gas-phase ligand exchange between In(CH3)3 and Si2H6 to form InH(CH3)2 and CH3SiH2SiH3
functional: ωB97M-V//ωB97X-D3(BJ)
remark: not checked against measurements
ΔrH(298 K): -20.7 kJ mol⁻¹
free enthalpy of reaction ΔrG at 100 °C and 1 bar: -22.1 kJ mol⁻¹
free enthalpy of reaction ΔrG at 200 °C and 1 bar: -22.9 kJ mol⁻¹
free enthalpy of reaction ΔrG at 300 °C and 1 bar: -23.8 kJ mol⁻¹
free enthalpy of reaction ΔrG at 400 °C and 1 bar: -24.7 kJ mol⁻¹

gas-phase ligand exchange between TiI4 and BH3 to form TiHI3 and BH2I
functional: CCSD(T)//ωB97X-D3(BJ)
remark: not checked against measurements
ΔrH(298 K): 104.5 kJ mol⁻¹

gas-phase reaction Al(C2H5)Cl2 → Al(CH2)Cl2 + CH3
functional: optB88-vdW//PBE0-D3(BJ)
remark: not checked against measurements
ΔrH(298 K): 337.8 kJ mol⁻¹

gas-phase reaction SnMe3(OEt) → SnMe3(OH) + C2H4
functional: ωB97M-V//PBE0-D3(BJ)
remark: not checked against measurements
ΔH_rxn at 298 K: 54.7 kJ mol⁻¹
Gibbs free energy of reaction at 298 K and 1 bar: 6 kJ mol⁻¹
Gibbs free energy of reaction at 500 K and 1 bar: -29 kJ mol⁻¹
Gibbs free energy of reaction at 700 K and 1 bar: -64 kJ mol⁻¹

H + RuCl2(CO)3 → HCl + RuCl(CO)3 (abstraction, gas phase)
functional: r²SCAN-D4//ωB97X-D3(BJ)
remark: the same calculation in ωB97M-V missed its lab check on transition metals' reaction enthalpies
ΔrH(298 K): -112.7 kJ mol⁻¹

the gas-phase insertion RhCl3 + SiH2 → Rh(SiH2Cl)Cl2
functional: PW6B95-D3(BJ)//ωB97X-D3(BJ)
remark: the same calculation in ωB97M-V missed its lab check on transition metals' reaction enthalpies; a ground state's spin is unsure
ΔrH(298 K): -413.8 kJ mol⁻¹

gas-phase reaction WEt5 → WHEt4 + C2H4
functional: ωB97M(2)//PBE0-D3(BJ)
remark: not checked against measurements
ΔH_rxn at 298 K: 87.9 kJ mol⁻¹

gas-phase reaction Si(NHMe)(OMe)3 → SiH(OMe)3 + HN=CH2
functional: CCSD(T)//PBE0-D3(BJ)
remark: not checked against measurements
ΔH_rxn at 298 K: 176.2 kJ mol⁻¹

gas-phase reaction WBr3 → WBr2 + Br
functional: optB88-vdW//PBE0-D3(BJ)
remark: not checked against measurements; a ground state's spin is unsure
ΔrH(298 K): 375.8 kJ mol⁻¹

gas-phase reaction cyclo[C(C(CH2)(CH3))CHCHC(CH3)CHCH] → cyclo[C(C(CH2)2)CHCHC(CH3)CHCH] + H
functional: r²SCAN+rVV10//PBE0-D3(BJ)
ΔrH(298 K): 343.9 kJ mol⁻¹

gas-phase reaction Ir(acac)(cod) → Ir(cyclo[CH2CH2CHCHCH2CHCHCH])(acac) + H, acac: acetylacetonate, cod: 1,5-cyclooctadiene
functional: r²SCAN-D4//PBE0-D3(BJ)
remark: not checked against measurements
ΔrH(298 K): 357.4 kJ mol⁻¹

the gas-phase reaction AsF3 + H2O → AsF2(OH) + HF
functional: CCSD(T)//PBE0-D3(BJ)
remark: not checked against measurements
ΔH_rxn at 298 K: 13.4 kJ mol⁻¹

gas-phase reaction Ti(C5Me5)Et3 → Ti(C5Me5)HEt2 + C2H4
functional: PBE0-D3(BJ)
remark: not checked against measurements
ΔH_rxn at 298 K: 116.4 kJ mol⁻¹
ΔS_rxn at 298 K and 1 bar: 133 J/(mol K)

gas-phase insertion pathway from Al(CH3)2Cl + SiF2 to Al(SiF2CH3)(CH3)Cl
functional: ωB97M-V//ωB97X-D3(BJ)
ΔrH(298 K): -112.5 kJ mol⁻¹
free enthalpy of reaction ΔrG at 100 °C and 1 bar: -53.3 kJ mol⁻¹
free enthalpy of reaction ΔrG at 200 °C and 1 bar: -37.0 kJ mol⁻¹
free enthalpy of reaction ΔrG at 300 °C and 1 bar: -20.7 kJ mol⁻¹
free enthalpy of reaction ΔrG at 400 °C and 1 bar: -4.6 kJ mol⁻¹

gas-phase reaction SiH3(NHiPr) → SiH4 + HN=CMe2
functional: PBE0-D3(BJ)
remark: not checked against measurements
ΔH_rxn at 298 K: 126.1 kJ mol⁻¹
ΔS_rxn at 298 K and 1 bar: 141 J/(mol K)

gas-phase ligand exchange Rh(C2H4)2Cp + AlH3 → RhH(C2H4)2 + AlH2Cp
functional: r²SCAN-D4//ωB97X-D3(BJ)
remark: not checked against measurements
ΔrH(298 K): 75.4 kJ mol⁻¹